Relaxed structures from a DFT study of these cases:
- a 2-atom Ta cluster on α-cristobalite SiO2(101) with 2.4 OSiMe3 and 2.4 OH per nm²
- a single Ta adatom on α-cristobalite SiO2(101) with 2.4 OSiMe3 and 2.4 OH per nm²
- a 3-atom Ta cluster on α-cristobalite SiO2(101) with 2.4 OSiMe3 and 2.4 OH per nm²
- a 4-atom Ta cluster on α-cristobalite SiO2(101) with 2.4 OSiMe3 and 2.4 OH per nm²
- a 5-atom Ta cluster on α-cristobalite SiO2(101) with 2.4 OSiMe3 and 2.4 OH per nm²
- a 6-atom Ta cluster on α-cristobalite SiO2(101) with 2.4 OSiMe3 and 2.4 OH per nm²

They can include metastable forms and reference structures, such as a clean host or a free molecule. Learned potentials proposed many of the starting structures, and made any amorphous part.

A slab (C12H48O64Si36Ta5, net moment 1 μB), relaxed in r2SCAN+rVV10 with the first 40 atoms held:
165
Lattice="12.8567 0 0 -2.0524 12.6918 0 0 0 30.6" pbc="T T F"
H 7.08 2.814 2
H 3.353 5.987 2
H -0.375 9.16 2
H 8.755 12.333 2
H 1.73 0.184 2.474
H 10.859 3.357 2.474
H 7.132 6.53 2.474
H 3.405 9.703 2.474
O 5.86 1.102 3.332
O 2.133 4.275 3.332
O 11.262 7.448 3.332
O 7.535 10.621 3.332
Si 6.589 2.542 3.355
Si 2.862 5.715 3.355
Si -0.866 8.888 3.355
Si 8.264 12.061 3.355
Si 2.254 0.294 3.843
O 9.266 0.518 3.774
Si 11.383 3.467 3.843
O 5.539 3.691 3.774
Si 7.656 6.64 3.843
O 1.812 6.864 3.774
Si 3.929 9.813 3.843
O 10.942 10.037 3.774
O 0 2.816 3.898
O 9.129 5.989 3.898
O 5.402 9.162 3.898
O 1.675 12.335 3.898
Si 5.232 0.017 4.345
O 2.383 1.84 4.29
Si 1.505 3.19 4.345
O 11.512 5.013 4.29
Si 10.634 6.363 4.345
O 7.785 8.186 4.29
Si 6.907 9.536 4.345
O 4.058 11.358 4.29
O 7.806 2.577 4.414
O 4.078 5.75 4.414
O 0.351 8.923 4.414
O 9.48 12.096 4.414
Si 9.105 1.727 4.826
Si 5.374 4.892 4.847
O 10.413 2.671 4.865
O 6.681 5.843 4.865
Si 1.649 8.063 4.85
O 2.951 9.02 4.867
Si 10.776 11.237 4.853
O -0.77 12.184 4.866
O 5.293 0.62 5.843
O 1.603 3.804 5.835
O 10.685 7.012 5.824
O 6.881 10.129 5.863
O 8.87 1.141 6.3
O 5.158 4.287 6.327
O 1.443 7.471 6.338
O 10.552 10.67 6.351
O 9.439 5.136 7.119
O 0.487 1.874 7.204
Si 4.821 0.235 7.333
Si 1.106 3.364 7.302
Si 10.162 6.575 7.287
O 2.092 11.45 7.29
O 5.721 8.312 7.356
Si 6.43 9.762 7.38
O 11.072 0.632 7.659
Si 9.589 1.249 7.733
O 3.706 1.292 7.823
O 7.299 3.738 7.787
O -0.048 4.39 7.766
Si 5.809 4.362 7.803
Si 2.049 7.489 7.838
O 9.092 7.646 7.835
O -0.171 10.158 7.801
Si -1.686 10.719 7.844
O 3.548 6.911 7.863
O 5.394 10.851 7.988
Si 8.807 4.125 8.215
Si 12.537 0.947 8.262
O 9.695 2.776 8.262
O 5.915 5.885 8.328
O 11.393 6.519 8.326
Si 1.334 10.43 8.279
O 6.049 0.298 8.374
O 2.307 3.426 8.382
Si 5.043 7.258 8.392
O 2.094 9.018 8.398
O 7.713 9.796 8.361
O -1.608 12.226 8.432
O 8.692 0.39 8.738
Si 3.584 2.542 8.847
O 4.899 3.479 8.801
Si -0.2 5.629 8.793
O 1.117 6.57 8.777
O 10.292 9.792 8.825
Si 8.948 8.888 8.864
Si 5.306 12.188 8.896
O 12.476 1.644 9.722
O 8.901 4.785 9.695
H 12.201 2.566 9.797
O 1.401 11.028 9.824
H 8.322 5.525 9.905
O 5.112 7.79 9.9
H 1.143 11.942 10.005
O 3.397 1.943 10.326
O -0.421 4.99 10.255
O 8.699 8.327 10.343
H 4.383 8.215 10.438
O 5.218 11.96 10.49
H 8.059 2.467 10.573
H -0.333 7.896 10.773
H 10.251 0.64 10.943
H 6.375 2.078 10.917
H 10.774 7.622 10.887
H 6.637 6.134 11.089
H 6.326 9.858 11.058
H 3.458 4.894 11.152
C 7.392 2.022 11.313
C -1.133 7.478 11.396
Ta 2.293 9.655 11.531
Si 7.901 0.265 11.675
H 0.784 3.049 11.676
H 4.975 4.218 11.732
Si -0.728 5.707 11.735
H 8.034 11.771 11.745
C 9.756 0.121 11.765
Si 7.961 8.11 11.808
Si 3.2 2.513 11.883
C 3.899 4.25 11.921
H 9.983 4.521 11.909
H 1.643 5.773 11.924
C 7.282 6.383 11.936
C 6.553 9.321 11.976
H 1.052 1.362 12.087
H 8.049 5.618 12.062
H 7.444 2.649 12.207
H 5.709 8.616 12.233
C 1.392 2.382 12.285
H -1.123 8.075 12.309
C 10.839 4.667 12.57
H 10.119 0.562 12.698
C 0.869 5.709 12.705
H 11.254 3.683 12.805
H 6.641 6.356 12.825
H 6.786 10.002 12.8
H 3.965 0.359 12.855
H 5.228 1.595 12.942
H 3.754 4.716 12.904
Ta 2.852 7.532 12.901
C 4.156 1.424 13.036
H 9.691 9.351 13.091
Ta 4.26 9.881 13.085
C 9.125 8.426 13.223
H 1.205 2.599 13.339
H 1.065 4.842 13.33
H 4.063 12.192 13.301
C 5.147 12.418 13.328
H 0.862 6.624 13.352
H 9.831 7.614 13.39
H 10.493 5.113 13.506
H 5.7 11.596 13.821
H 7.293 0.547 14.046
Ta 1.611 9.529 13.97
H 3.88 1.635 14.072
H 8.517 8.529 14.128
Ta 3.633 8.586 15.096

A slab (C12H48O64Si36Ta5, net moment 1 μB), relaxed in r2SCAN+rVV10 with the first 40 atoms held:
165
Lattice="12.8567 0 0 -2.0524 12.6918 0 0 0 30.6" pbc="T T F"
H 7.08 2.814 2
H 3.353 5.987 2
H -0.375 9.16 2
H 8.755 12.333 2
H 1.73 0.184 2.474
H 10.859 3.357 2.474
H 7.132 6.53 2.474
H 3.405 9.703 2.474
O 5.86 1.102 3.332
O 2.133 4.275 3.332
O 11.262 7.448 3.332
O 7.535 10.621 3.332
Si 6.589 2.542 3.355
Si 2.862 5.715 3.355
Si -0.866 8.888 3.355
Si 8.264 12.061 3.355
Si 2.254 0.294 3.843
O 9.266 0.518 3.774
Si 11.383 3.467 3.843
O 5.539 3.691 3.774
Si 7.656 6.64 3.843
O 1.812 6.864 3.774
Si 3.929 9.813 3.843
O 10.942 10.037 3.774
O 0 2.816 3.898
O 9.129 5.989 3.898
O 5.402 9.162 3.898
O 1.675 12.335 3.898
Si 5.232 0.017 4.345
O 2.383 1.84 4.29
Si 1.505 3.19 4.345
O 11.512 5.013 4.29
Si 10.634 6.363 4.345
O 7.785 8.186 4.29
Si 6.907 9.536 4.345
O 4.058 11.358 4.29
O 7.806 2.577 4.414
O 4.078 5.75 4.414
O 0.351 8.923 4.414
O 9.48 12.096 4.414
Si 9.106 1.723 4.838
Si 5.377 4.894 4.839
Si 1.647 8.068 4.837
O 10.412 2.672 4.865
O 6.682 5.846 4.865
O 2.956 9.015 4.865
Si 10.779 11.232 4.852
O -0.778 12.196 4.868
O 10.667 7.003 5.829
O 6.958 10.175 5.835
O 5.241 0.617 5.851
O 1.518 3.791 5.86
O 8.917 1.125 6.321
O 5.185 4.287 6.316
O 1.415 7.464 6.309
O 10.611 10.598 6.329
O 9.791 4.978 7.232
O 5.948 8.174 7.151
Si 10.343 6.495 7.325
Si 6.563 9.658 7.314
O 2.184 11.372 7.309
Si 4.887 0.156 7.366
O 0.632 1.855 7.38
Si 1.234 3.357 7.394
O 3.688 6.899 7.516
O 11.173 0.646 7.647
O 7.469 3.818 7.586
Si 5.946 4.321 7.739
Si 2.2 7.49 7.717
Si 9.64 1.136 7.761
O -0.06 10.034 7.779
Si -1.575 10.585 7.804
O 3.823 1.168 8.037
O 9.2 7.419 8
O 5.451 10.623 7.98
O 0.125 4.303 8.106
Si 8.928 4.047 8.24
O 11.678 6.58 8.221
Si 5.137 7.201 8.161
O 6.237 0.2 8.256
Si 12.64 0.827 8.277
O 2.575 3.441 8.284
O 5.956 5.823 8.347
O 2.283 8.982 8.329
O 7.843 9.662 8.287
Si 1.429 10.369 8.341
O 9.658 2.617 8.411
O -1.531 12.102 8.369
O 8.843 0.116 8.709
O 5.174 3.327 8.733
O 1.409 6.532 8.736
O 10.404 9.637 8.765
Si 5.397 11.998 8.834
Si 3.774 2.533 8.898
Si 0.021 5.723 8.884
Si 9.046 8.773 8.887
O 5.009 7.866 9.632
O 8.872 4.692 9.725
H 4.598 8.735 9.697
H 8.525 5.585 9.816
O 1.448 10.996 9.82
O 12.586 1.325 9.857
H -0.402 8.402 9.944
H 12.246 2.204 10.063
O 8.745 8.343 10.4
H 0.633 11.161 10.372
O 5.184 11.658 10.39
H 6.524 2.032 10.469
O 3.561 2.253 10.465
O -0.236 5.528 10.459
H 3.936 5.365 10.56
H 8.256 1.878 10.787
C -0.585 8.298 11.015
H 5.413 4.558 11.087
H 11.195 8.49 11.118
C 7.261 1.721 11.213
H 2.37 7.188 11.248
H 1.103 3.954 11.381
C 4.393 4.813 11.385
H 0.057 9.084 11.489
H 6.286 9.805 11.53
H 4.652 0.062 11.644
H 7.165 5.856 11.619
Si -0.008 6.649 11.688
Ta -1.525 12.611 11.677
Si 5.02 12.634 11.727
Si 3.459 3.255 11.802
H 5.627 8.188 11.793
Si 8.084 8.125 11.907
H 7.179 2.395 12.069
H 8.861 5.737 12.097
C 1.772 6.941 12.128
C 6.404 8.884 12.101
C 1.668 3.493 12.191
H 4.45 5.491 12.239
C 7.942 6.303 12.245
H 3.135 11.146 12.249
C 3.288 12.23 12.33
H 1.243 2.497 12.399
H 2.25 6.115 12.647
Ta -1.327 10.29 12.648
H 7.3 12.184 12.574
H 1.781 7.812 12.794
H 10.802 5.982 12.908
H 9.288 10.033 12.914
Ta 0.695 12.042 12.928
C 6.298 12.239 13.013
H 1.532 4.092 13.094
C 11.866 6.05 13.14
C 9.212 8.944 13.144
H 5.259 2.163 13.189
H 10.2 8.46 13.245
H 6.253 9.117 13.158
C 4.229 2.49 13.314
H 7.627 6.162 13.283
H -0.656 5.056 13.445
H 3.148 12.548 13.37
H 6.104 11.306 13.539
H 3.62 1.659 13.713
H 8.366 0.351 13.755
H -0.866 6.731 13.985
H 4.219 3.255 14.098
H 8.781 8.897 14.147
Ta -1.515 12.658 14.191
Ta -0.221 10.64 14.849

A slab (C12H48O64Si36Ta5, net moment 1 μB), relaxed in r2SCAN+rVV10 with the first 40 atoms held:
165
Lattice="12.8567 0 0 -2.0524 12.6918 0 0 0 30.6" pbc="T T F"
H 7.08 2.814 2
H 3.353 5.987 2
H -0.375 9.16 2
H 8.755 12.333 2
H 1.73 0.184 2.474
H 10.859 3.357 2.474
H 7.132 6.53 2.474
H 3.405 9.703 2.474
O 5.86 1.102 3.332
O 2.133 4.275 3.332
O 11.262 7.448 3.332
O 7.535 10.621 3.332
Si 6.589 2.542 3.355
Si 2.862 5.715 3.355
Si -0.866 8.888 3.355
Si 8.264 12.061 3.355
Si 2.254 0.294 3.843
O 9.266 0.518 3.774
Si 11.383 3.467 3.843
O 5.539 3.691 3.774
Si 7.656 6.64 3.843
O 1.812 6.864 3.774
Si 3.929 9.813 3.843
O 10.942 10.037 3.774
O 0 2.816 3.898
O 9.129 5.989 3.898
O 5.402 9.162 3.898
O 1.675 12.335 3.898
Si 5.232 0.017 4.345
O 2.383 1.84 4.29
Si 1.505 3.19 4.345
O 11.512 5.013 4.29
Si 10.634 6.363 4.345
O 7.785 8.186 4.29
Si 6.907 9.536 4.345
O 4.058 11.358 4.29
O 7.806 2.577 4.414
O 4.078 5.75 4.414
O 0.351 8.923 4.414
O 9.48 12.096 4.414
Si 9.107 1.724 4.837
Si 5.377 4.893 4.842
Si 1.651 8.066 4.844
Si 10.771 11.24 4.837
O 10.413 2.672 4.863
O 6.681 5.845 4.864
O 2.953 9.021 4.864
O -0.77 12.18 4.869
O 10.705 6.998 5.825
O 5.289 0.609 5.856
O 1.534 3.784 5.857
O 6.9 10.128 5.865
O 8.929 1.119 6.316
O 5.173 4.275 6.313
O 1.468 7.477 6.331
O 10.482 10.657 6.312
O 9.67 5.002 7.164
O 2.207 11.325 7.222
Si 4.885 0.126 7.344
O 0.585 1.8 7.277
Si 10.306 6.483 7.301
O 5.944 8.173 7.321
Si 1.185 3.303 7.364
Si 6.551 9.664 7.381
O -0.134 10.074 7.507
O 7.418 3.744 7.637
O 11.152 0.582 7.694
Si -1.64 10.618 7.738
Si 9.644 1.153 7.76
Si 5.9 4.279 7.755
O 3.664 6.995 7.752
Si 2.137 7.489 7.801
O 9.183 7.478 7.894
O 3.76 1.102 7.962
O 0.061 4.25 8.036
O 5.468 10.648 8.084
Si 8.893 4.052 8.224
Si 1.308 10.37 8.156
O 6.149 0.144 8.347
Si 12.629 0.843 8.298
O 2.494 3.354 8.307
O 11.596 6.494 8.255
Si 5.154 7.191 8.347
O 7.87 9.716 8.311
O 9.69 2.652 8.366
O 5.933 5.773 8.366
O 2.079 8.994 8.426
O -1.509 12.103 8.4
O 8.778 0.198 8.716
O 5.09 3.272 8.708
O 1.323 6.474 8.73
Si 9.072 8.781 8.845
O 10.427 9.662 8.752
Si 3.713 2.448 8.869
Si -0.047 5.629 8.89
Si 5.379 12.031 8.914
H 0.171 11.74 9.492
O 0.985 11.205 9.564
O 8.874 4.719 9.701
O 12.62 1.428 9.806
H 8.457 5.58 9.811
O 5.195 7.746 9.858
H 12.32 2.327 9.969
H -0.139 8.287 10.052
H 7.606 2.185 10.167
H 4.485 8.293 10.259
O 8.834 8.264 10.335
O 3.521 2.046 10.415
O -0.266 5.329 10.446
H 3.673 5.149 10.544
O 5.263 11.835 10.531
H 11.096 7.963 10.645
H 10.146 0.487 10.849
C -0.719 8.042 10.945
H 6.075 1.88 10.984
C 7.156 1.919 11.125
H 5.206 4.483 11.122
H 6.918 10.14 11.168
H 0.988 3.597 11.445
C 4.157 4.645 11.385
H 2.329 6.691 11.428
H -0.625 8.9 11.621
Ta 1.869 11.227 11.612
Si 7.813 0.295 11.746
H 6.921 6.306 11.702
Si -0.078 6.462 11.707
C 9.676 0.308 11.816
H 7.385 2.729 11.823
Si 3.371 3.007 11.792
Si 8.345 8.285 11.914
H 5.998 8.807 11.931
C 6.892 9.447 12.01
C 1.561 3.053 12.197
H 4.123 5.328 12.235
H 8.553 5.81 12.192
Ta 4.274 10.383 12.22
H 8.028 12.071 12.224
H 1.174 2.031 12.253
C 7.778 6.567 12.331
C 1.628 6.755 12.274
H 9.986 1.115 12.487
H 10.069 9.885 12.666
H 10.659 5.735 12.789
Ta 1.99 8.917 12.777
H 1.964 6.048 13.04
C 9.686 8.925 13.028
H 6.885 9.995 12.953
C 11.709 5.795 13.079
H 10.532 8.248 13.128
C 4.284 2.239 13.216
H 5.358 2.421 13.171
H 1.39 3.54 13.16
H 4.129 1.152 13.271
H 12.037 4.785 13.336
C 5.056 12.332 13.31
H 7.444 6.514 13.371
H 6.45 0.412 13.733
Ta 0.566 11.098 13.695
H 0.391 9.252 13.761
H 4.643 9.832 13.94
H 11.786 6.409 13.98
H 9.265 9.087 14.025
H 5.882 12.165 14.014
H 3.911 2.672 14.148
Ta 3.081 10.959 14.232

A slab (C12H48O64Si36Ta5, net moment 1 μB), relaxed in r2SCAN+rVV10 with the first 40 atoms held:
165
Lattice="12.8567 0 0 -2.0524 12.6918 0 0 0 30.6" pbc="T T F"
H 7.08 2.814 2
H 3.353 5.987 2
H -0.375 9.16 2
H 8.755 12.333 2
H 1.73 0.184 2.474
H 10.859 3.357 2.474
H 7.132 6.53 2.474
H 3.405 9.703 2.474
O 5.86 1.102 3.332
O 2.133 4.275 3.332
O 11.262 7.448 3.332
O 7.535 10.621 3.332
Si 6.589 2.542 3.355
Si 2.862 5.715 3.355
Si -0.866 8.888 3.355
Si 8.264 12.061 3.355
Si 2.254 0.294 3.843
O 9.266 0.518 3.774
Si 11.383 3.467 3.843
O 5.539 3.691 3.774
Si 7.656 6.64 3.843
O 1.812 6.864 3.774
Si 3.929 9.813 3.843
O 10.942 10.037 3.774
O 0 2.816 3.898
O 9.129 5.989 3.898
O 5.402 9.162 3.898
O 1.675 12.335 3.898
Si 5.232 0.017 4.345
O 2.383 1.84 4.29
Si 1.505 3.19 4.345
O 11.512 5.013 4.29
Si 10.634 6.363 4.345
O 7.785 8.186 4.29
Si 6.907 9.536 4.345
O 4.058 11.358 4.29
O 7.806 2.577 4.414
O 4.078 5.75 4.414
O 0.351 8.923 4.414
O 9.48 12.096 4.414
Si 9.107 1.721 4.838
Si 5.372 4.892 4.845
Si 1.649 8.069 4.84
Si 10.778 11.232 4.834
O 10.407 2.677 4.863
O 6.678 5.846 4.865
O 2.954 9.022 4.866
O -0.777 12.19 4.861
O 5.309 0.663 5.824
O 10.705 7.029 5.804
O 1.46 3.783 5.863
O 6.949 10.148 5.857
O 8.974 1.092 6.322
O 5.126 4.311 6.326
O 1.466 7.488 6.335
O 10.592 10.546 6.28
Si 4.813 0.4 7.333
Si 10.21 6.805 7.317
Si 1.11 3.589 7.436
O 9.456 5.397 7.397
Si 6.536 9.918 7.403
O 2.076 11.633 7.356
O 5.771 8.506 7.499
O 7.362 3.805 7.57
Si 9.71 1.381 7.732
O 0.423 2.17 7.695
Si 5.889 4.434 7.748
O 9.208 7.996 7.711
O -0.061 10.071 7.721
Si -1.527 10.766 7.697
O 11.151 0.687 7.826
O 3.768 1.537 7.765
O 3.644 6.991 7.762
Si 2.175 7.646 7.775
O 5.53 11.103 7.884
O -1.324 12.333 7.941
O 0.064 4.715 7.963
O 9.788 2.949 8.052
O 6.022 5.982 8.205
O 2.334 9.19 8.243
O 2.465 3.733 8.308
Si 8.779 4.211 8.257
O 11.494 6.889 8.293
Si 1.392 10.511 8.28
O 6.071 0.472 8.357
Si 12.662 0.876 8.435
Si 5.119 7.303 8.356
O 7.782 10.001 8.431
O 8.704 0.678 8.838
Si 3.657 2.761 8.822
O 5.033 3.615 8.844
Si 9.097 9.142 8.841
O 10.401 10.103 8.835
Si 5.332 12.379 8.834
Si -0.131 6.031 8.869
O 1.237 6.898 8.856
O 8.502 4.641 9.774
O 1.321 11.125 9.784
O 5.061 7.663 9.943
O 12.709 0.892 10.027
H 4.493 8.387 10.221
O 3.382 2.172 10.283
O 9.029 8.476 10.293
H 10.567 2.069 10.43
O -0.453 5.75 10.446
H 0.291 8.723 10.397
H 0.728 10.703 10.412
O 5.299 12.063 10.422
H 0.588 3.155 10.608
H 1.679 4.53 10.838
H 11.442 8.665 10.848
Ta 8.937 1.063 11.14
H 6.364 9.564 11.095
H 7.312 2.204 11.217
C -0.402 8.505 11.214
C 1.276 3.636 11.311
H 2.419 6.771 11.275
H 3.264 10.07 11.332
H 2.342 12.688 11.323
Ta 8.426 3.628 11.472
H 7.146 6.462 11.496
Ta 11.553 0.986 11.65
H 1.694 0.226 11.7
H 5.419 1.401 11.651
Si 2.659 2.485 11.733
Ta 10.992 3.437 11.675
Si -0.029 6.753 11.729
H 7.545 10.757 11.665
Si 8.454 8.518 11.839
C 7.108 9.769 11.864
C 5.171 0.394 11.976
H -0.207 9.201 12.036
Si 4.598 11.997 11.984
H 0.734 3.923 12.218
H 8.75 6.111 12.199
C 1.786 6.74 12.166
C 7.883 6.786 12.235
C 3.88 10.278 12.217
H 4.196 4.301 12.349
H 4.563 9.451 12.385
C 1.96 0.926 12.497
H 1.998 7.645 12.744
H 10.112 10.095 12.737
H 2.092 5.885 12.768
H 6.619 9.809 12.837
C 3.813 3.415 12.866
C 8 0.042 13.017
H 4.78 0.447 12.995
H 1.045 1.203 13.041
H 10.749 6.198 13.012
C 9.737 9.116 13.05
H 3.188 10.321 13.064
H 2.622 0.422 13.199
H 4.67 2.838 13.212
C 11.826 6.099 13.154
H 7.45 6.705 13.234
H 10.584 8.453 13.201
Ta 9.725 2.059 13.363
H 12.021 5.033 13.381
H 11.089 0.624 13.494
H 6.565 11.975 13.501
H 3.263 3.761 13.747
H 7.47 0.618 13.791
H 9.248 9.257 14.019
H -0.78 6.619 14.084

A slab (C12H48O64Si36Ta5, net moment 1 μB), relaxed in r2SCAN+rVV10 with the first 40 atoms held:
165
Lattice="12.8567 0 0 -2.0524 12.6918 0 0 0 30.6" pbc="T T F"
H 7.08 2.814 2
H 3.353 5.987 2
H -0.375 9.16 2
H 8.755 12.333 2
H 1.73 0.184 2.474
H 10.859 3.357 2.474
H 7.132 6.53 2.474
H 3.405 9.703 2.474
O 5.86 1.102 3.332
O 2.133 4.275 3.332
O 11.262 7.448 3.332
O 7.535 10.621 3.332
Si 6.589 2.542 3.355
Si 2.862 5.715 3.355
Si -0.866 8.888 3.355
Si 8.264 12.061 3.355
Si 2.254 0.294 3.843
O 9.266 0.518 3.774
Si 11.383 3.467 3.843
O 5.539 3.691 3.774
Si 7.656 6.64 3.843
O 1.812 6.864 3.774
Si 3.929 9.813 3.843
O 10.942 10.037 3.774
O 0 2.816 3.898
O 9.129 5.989 3.898
O 5.402 9.162 3.898
O 1.675 12.335 3.898
Si 5.232 0.017 4.345
O 2.383 1.84 4.29
Si 1.505 3.19 4.345
O 11.512 5.013 4.29
Si 10.634 6.363 4.345
O 7.785 8.186 4.29
Si 6.907 9.536 4.345
O 4.058 11.358 4.29
O 7.806 2.577 4.414
O 4.078 5.75 4.414
O 0.351 8.923 4.414
O 9.48 12.096 4.414
Si 9.107 1.711 4.843
Si 1.652 8.076 4.831
Si 10.772 11.239 4.847
O 10.395 2.686 4.866
Si 5.374 4.892 4.858
O 6.684 5.841 4.867
O 2.958 9.024 4.866
O -0.766 12.172 4.86
O 1.536 3.895 5.8
O 6.996 10.187 5.819
O 5.235 0.601 5.866
O 10.674 6.919 5.859
O 8.92 1.034 6.292
O 1.438 7.555 6.337
O 10.521 10.618 6.318
O 5.184 4.342 6.373
O 5.668 8.401 7.168
O 0.409 2.099 7.27
Si 1.004 3.58 7.3
Si 6.378 9.847 7.257
Si 4.704 0.375 7.376
Si 10.119 6.735 7.353
O 1.794 11.688 7.419
O 9.288 5.355 7.517
O 9.136 7.981 7.641
Si 9.626 1.184 7.746
O -0.037 4.761 7.746
O 5.285 10.964 7.653
O 11.149 0.712 7.751
O 3.739 1.578 7.839
Si 2.056 7.718 7.811
Si -1.712 10.829 7.789
Si 5.742 4.5 7.887
O 3.524 7.068 7.867
O -0.301 9.998 7.861
O 7.206 3.831 8.004
O 9.597 2.788 8.066
O -1.334 12.356 8.096
O 2.251 3.721 8.332
O 5.88 6.048 8.337
Si 5.038 7.422 8.293
O 2.145 9.262 8.34
Si 1.147 10.54 8.33
O 5.947 0.309 8.425
Si 8.74 4.104 8.368
O 11.315 6.766 8.434
O 7.505 9.863 8.414
Si 12.576 1.214 8.531
O 8.618 0.369 8.742
Si -0.197 5.944 8.83
O 1.085 6.926 8.8
Si 8.857 9.071 8.791
Si 5.23 12.146 8.754
Si 3.459 2.803 8.861
O 4.781 3.735 8.928
O 10.064 10.176 8.861
H 11.128 3.073 8.966
O 11.966 2.741 9.321
O 5.113 8.101 9.765
H 5.004 9.055 9.845
O 0.964 11.218 9.849
O 8.998 4.329 9.989
O 8.733 8.317 10.197
O 5.177 11.441 10.216
Ta 1.118 0.097 10.283
O 3.115 2.228 10.325
H 8.979 5.232 10.328
O -0.298 5.572 10.407
H 0.618 10.579 10.497
H -0.839 8.486 10.73
H 0.92 8.668 10.664
Ta 9.765 11.797 10.85
H 4.977 0.669 11.03
H 2.539 5.293 11.149
H 2.761 7.029 11.056
Ta 11.941 1.801 11.184
C 0.091 8.317 11.279
H 2.78 10.012 11.268
Ta 9.759 0.308 11.439
H 6.533 1.342 11.546
H 0.646 3.62 11.453
C 2.26 6.239 11.618
Si 0.404 6.494 11.619
C 5.771 0.583 11.77
Ta 9.674 2.685 11.789
H 10.068 6.142 11.827
Si 8.637 8.209 11.842
Si 4.561 11.64 11.75
Si 2.687 2.228 11.926
H 6.451 9.308 11.856
H 10.653 9.678 11.921
H 8.338 5.776 12.103
H 6.27 7.579 12.091
C 3.48 10.164 12.091
H 0.06 8.895 12.207
H 4.066 9.249 12.203
H -0.536 12.532 12.239
C 1.119 3.165 12.337
C 9.15 6.48 12.317
H 1.297 12.505 12.279
H 5.031 3.006 12.384
C 6.875 8.444 12.366
C 2.48 0.445 12.463
H 2.668 6.245 12.632
C 9.767 9.51 12.552
H 9.245 10.486 12.702
H 5.372 0.813 12.758
C 4.052 3.13 12.843
H 6.825 11.128 12.833
H 0.376 2.557 12.901
H 3.827 4.198 12.862
H 1.313 4.001 13.016
H 2.901 10.301 13.008
C 5.944 11.757 13.012
H 8.317 0.125 13.172
H 11.971 5.043 13.192
C -0.394 6.021 13.239
H 9.326 6.404 13.393
H 6.791 8.605 13.444
H 2.332 0.481 13.549
H 11.711 6.758 13.527
H 10.155 9.258 13.543
H 4.121 2.797 13.883
H 0.348 5.988 14.041
H 5.565 11.453 13.994
